zinc blende AlN with Ca on 12.5% of the cation sites and Hf on 12.5% of the cation sites (stress-free, one quasi-random Al36Ca6Hf6N48 cell) was studied in r2SCAN+rVV10, where its mean Bader charge of Al equals 2.48 e, its mean Bader charge of Hf equals 2.28 e, its mean Bader charge of Ca equals 1.42 e and its mean Bader charge of N equals -2.32 e.